Ba2NBr (R-3m)
functional: DFT-PBE
volume per atom: 29.8 Å³/atom